With PET-OMat-S (machine-learned potential), we obtain for tetragonal YZrGe [P4/nmm] a shear modulus (Hill average) of 37.09 GPa, a Young's modulus (Hill average) of 95.61 GPa, an elastic constant C11 of 101.8 GPa, an elastic constant C12 of 62.42 GPa, an elastic constant C13 of 54.56 GPa and an elastic constant C33 of 136.2 GPa.
With PET-OMAD-S+D3(BJ) (machine-learned potential), we obtain for Cu4Zr2Se5S [Cm] a shear modulus (Hill average) of 29.60 GPa, a Young's modulus (Hill average) of 77.35 GPa, a highest zone-centre vibration of the computed cell of 316.6 cm⁻¹, an energy of mixing from Cu2ZrS3 and Cu2ZrSe3 in the C2/m structure of 2.600 meV/atom, a Poisson's ratio (Hill average) of 0.306 and a longitudinal speed of sound in a polycrystal of 4.060 km/s.
With PET-OMAD-S+D3(BJ) (machine-learned potential), we obtain for tetragonal CsKTe [P4/nmm] a shear modulus (Hill average) of 6.44 GPa, a Young's modulus (Hill average) of 16.98 GPa, an elastic constant C11 of 23.50 GPa, an elastic constant C12 of 9.31 GPa, an elastic constant C13 of 12.18 GPa and an elastic constant C33 of 26.45 GPa.
With PET-MAD-S 1.6 (machine-learned potential), we obtain for Sc6PtAuIn4 [I4/mmm] a shear modulus (Hill average) of 32.16 GPa, a Young's modulus (Hill average) of 83.47 GPa, an elastic constant C11 of 112.4 GPa, an elastic constant C12 of 30.31 GPa, an elastic constant C13 of 60.45 GPa and an elastic constant C33 of 93.09 GPa.
Calculations on tetragonal CuGa3P2Se2 [P-4m2] with MACE-MPA-0 (machine-learned potential) yield a shear modulus (Hill average) of 32.21 GPa, a Young's modulus (Hill average) of 83.43 GPa, an elastic constant C11 of 121.0 GPa, an elastic constant C12 of 31.83 GPa, an elastic constant C13 of 52.95 GPa and an elastic constant C33 of 93.57 GPa.
Calculations on hexagonal BeCd2STe2 [P63mc] with PBEsol yield a shear modulus (Hill average) of 18.06 GPa, a Young's modulus (Hill average) of 48.44 GPa, an elastic constant C11 of 71.80 GPa, an elastic constant C12 of 35.08 GPa and an elastic constant C13 of 35.20 GPa.
Calculations on tetragonal AgCd2AlTe4 [I-42m] with PET-MAD-S 1.6+D3(BJ) (machine-learned potential) yield a shear modulus (Hill average) of 13.63 GPa, a Young's modulus (Hill average) of 37.07 GPa, an elastic constant C11 of 54.83 GPa, an elastic constant C12 of 38.98 GPa, an elastic constant C13 of 38.67 GPa and an elastic constant C33 of 53.39 GPa.
Calculations on tetragonal Zr4MoAl3 [I4/mmm] with PET-OMat-S (machine-learned potential) yield a shear modulus (Hill average) of 31.84 GPa, a Young's modulus (Hill average) of 87.19 GPa, an elastic constant C11 of 165.6 GPa, an elastic constant C12 of 60.07 GPa, an elastic constant C13 of 108.6 GPa and an elastic constant C33 of 114.4 GPa.
With PET-OMat-S (machine-learned potential), we obtain for tetragonal Rh2Cd3AuZn6 [I4mm] a shear modulus (Hill average) of 20.80 GPa, a Young's modulus (Hill average) of 57.58 GPa, a highest zone-centre vibration of the computed cell of 217.9 cm⁻¹, a Poisson's ratio (Hill average) of 0.384, a longitudinal speed of sound in a polycrystal of 3.414 km/s and a transverse speed of sound in a polycrystal of 1.481 km/s.
Calculations on triclinic AgSnCl3 [P1] with PBEsol yield a shear modulus (Hill average) of 2.84 GPa, a Young's modulus (Hill average) of 7.99 GPa, a Poisson's ratio (Hill average) of 0.406, a longitudinal speed of sound in a polycrystal of 2.224 km/s and a transverse speed of sound in a polycrystal of 0.884 km/s.
With SevenNet-l3i5 (machine-learned potential), we obtain for cubic K2HfTeO6 [Fm-3m] a shear modulus (Hill average) of 105.4 GPa, a Young's modulus (Hill average) of 257.4 GPa, an elastic constant C11 of 335.0 GPa, an elastic constant C12 of 63.41 GPa, an elastic constant C44 of 88.86 GPa and a Poisson's ratio (Hill average) of 0.221.
Calculations on orthorhombic MgLaNO [Pmc21] with PBEsol yield a shear modulus (Hill average) of 26.86 GPa, a Young's modulus (Hill average) of 72.92 GPa, a Poisson's ratio (Hill average) of 0.358, a longitudinal speed of sound in a polycrystal of 4.933 km/s and a transverse speed of sound in a polycrystal of 2.322 km/s.
With PBEsol, we obtain for rhombohedral BaCaBiSbO6 [R3] a shear modulus (Hill average) of 56.07 GPa, a Young's modulus (Hill average) of 146.0 GPa, a highest zone-centre vibration of the computed cell of 643.7 cm⁻¹, an energy of mixing from Ca2BiSbO6 and Ba2BiSbO6 in the R-3 structure of 20.18 meV/atom, a Poisson's ratio (Hill average) of 0.302 and a longitudinal speed of sound in a polycrystal of 5.408 km/s.
Calculations on orthorhombic In3Al2P4N [Imm2] with PET-OMAD-S (machine-learned potential) yield a shear modulus (Hill average) of 36.44 GPa, a Young's modulus (Hill average) of 95.42 GPa, a Poisson's ratio (Hill average) of 0.309, a Vickers hardness (empirical estimate) of 5.502 GPa, a longitudinal speed of sound in a polycrystal of 5.554 km/s and a transverse speed of sound in a polycrystal of 2.918 km/s.
Calculations on orthorhombic HgMg3Te2Se2 [Amm2] with SevenNet-0+D3(BJ) (machine-learned potential) yield a shear modulus (Hill average) of 11.96 GPa, a Young's modulus (Hill average) of 32.83 GPa, a highest zone-centre vibration of the computed cell of 278.1 cm⁻¹, an energy of mixing from HgMg3Te4 and HgMg3Se4 in the Amm2 structure of 7.983 meV/atom, a Poisson's ratio (Hill average) of 0.372 and a longitudinal speed of sound in a polycrystal of 3.505 km/s.
With PBEsol, we obtain for rhombohedral zinc cyanamide [R-3m] a shear modulus (Hill average) of 32.72 GPa, a Young's modulus (Hill average) of 90.18 GPa, an elastic constant C11 of 157.7 GPa, an elastic constant C12 of 70.31 GPa, an elastic constant C13 of 86.54 GPa and an elastic constant C33 of 412.7 GPa.